compound  case  method  remark  result
coherently strained Al0.25Ga0.75N on GaN(0001)  N vacancy (charge +3; 4.1 Å into the Al0.25Ga0.75N from the interface at the N face (000-1) of GaN; nearest its centre are Al at 2.4 Å, Ga at 2.4 Å and Ga at 2.4 Å) in a stack  PBEsol on HSE06 geometries  atoms' shifts narrowly missed their lab check; one small model of the interface; the alloy is an ordered stand-in  initial-state Al 2p binding-energy shift caused by the defect (one atom 2.4 Å from the defect's centre) 1.69 eV; initial-state Ga 2p binding-energy shift caused by the defect (mean over 2 atoms 2.4 Å from the defect's centre) 1.95 eV; initial-state Ga 2p binding-energy shift caused by the defect (one atom 2.6 Å from the defect's centre) 1.71 eV; initial-state N 1s binding-energy shift caused by the defect (mean over 2 atoms 3.1 Å from the defect's centre, the lower in value of 2 sorts there) 1.16 eV; initial-state N 1s binding-energy shift caused by the defect (one atom 3.1 Å from the defect's centre, the higher in value of 2 sorts there) 1.25 eV; initial-state Ga 2p binding-energy shift caused by the defect (one atom 3.2 Å from the defect's centre) 1.17 eV
a-Al2O3/β-Ga2O3(-201)  O vacancy (charge 0; 2.6 Å into the amorphous Al2O3 from the interface; nearest its centre are Al at 1.5 Å, Al at 1.8 Å and Al at 1.9 Å) in a stack  PBEsol on HSE06 geometries  atoms' shifts narrowly missed their lab check; one small model of the interface; the glass has partly ordered  initial-state Al 2p binding-energy shift caused by the defect (one atom 1.5 Å from the defect's centre) 0.00 eV; initial-state Al 2p binding-energy shift caused by the defect (one atom 1.8 Å from the defect's centre) 0.22 eV; initial-state Al 2p binding-energy shift caused by the defect (one atom 1.9 Å from the defect's centre) 0.32 eV; initial-state O 1s binding-energy shift caused by the defect (one atom 2.3 Å from the defect's centre) 0.44 eV; initial-state O 1s binding-energy shift caused by the defect (one atom 2.7 Å from the defect's centre, the 3rd highest in value of 3 sorts there) -0.08 eV; initial-state O 1s binding-energy shift caused by the defect (one atom 2.7 Å from the defect's centre, the 2nd highest in value of 3 sorts there) 0.19 eV
Al2O3/GaN(0001)  interstitial H (charge +1; 2.6 Å into the amorphous Al2O3 from the interface at the Ga face (0001) of GaN; nearest its centre are H at 0.0 Å, O at 1.0 Å and Al at 2.3 Å) in a stack  PBEsol on HSE06 geometries  atoms' shifts narrowly missed their lab check; one small model of the interface; the glass has partly ordered  initial-state Al 2p binding-energy shift caused by the defect (one atom 3.2 Å from the defect's centre, the higher in value of 2 sorts there) 0.50 eV; initial-state Al 2p binding-energy shift caused by the defect (one atom 3.3 Å from the defect's centre) 0.30 eV; initial-state O 1s binding-energy shift caused by the defect (one atom 3.3 Å from the defect's centre) 0.49 eV
bilayer of a-HfO2 on top of a-Al2O3  interstitial H (charge -1; 0.2 Å into the amorphous HfO2 from the interface; nearest its centre are H at 0.0 Å, Hf at 1.9 Å and Hf at 2.0 Å) in a stack  PBEsol on HSE06 geometries  atoms' shifts narrowly missed their lab check; one small model of the interface; includes a wider rearrangement of the stack  initial-state Al 2p binding-energy shift caused by the defect (mean over 2 atoms 3.2 Å from the defect's centre, the higher in value of 2 sorts there) -0.07 eV; initial-state O 1s binding-energy shift caused by the defect (one atom 3.3 Å from the defect's centre) -0.01 eV; initial-state O 1s binding-energy shift caused by the defect (one atom 3.6 Å from the defect's centre) -0.12 eV
bilayer of a-Al2O3 on top of a-In3GaZn2O8  O vacancy with added H (charge +3; 0.9 Å into the amorphous In3GaZn2O8 from the interface; nearest its centre are H at 0.0 Å, O at 1.0 Å and O at 1.6 Å) in a stack  PBEsol on HSE06 geometries  atoms' shifts narrowly missed their lab check; one small model of the interface; includes a wider rearrangement of the stack; atoms move off their sites; the passivant doesn't stay bonded at the defect  initial-state Al 2p binding-energy shift caused by the defect (one atom 2.7 Å from the defect's centre) 1.63 eV; initial-state O 1s binding-energy shift caused by the defect (one atom 2.7 Å from the defect's centre) 0.65 eV; initial-state In 3d binding-energy shift caused by the defect (one atom 2.8 Å from the defect's centre) 1.35 eV; initial-state O 1s binding-energy shift caused by the defect (one atom 2.8 Å from the defect's centre) -0.23 eV; initial-state O 1s binding-energy shift caused by the defect (one atom 3.1 Å from the defect's centre) 1.12 eV; initial-state Al 2p binding-energy shift caused by the defect (one atom 3.2 Å from the defect's centre, the lower in value of 2 sorts there) 0.23 eV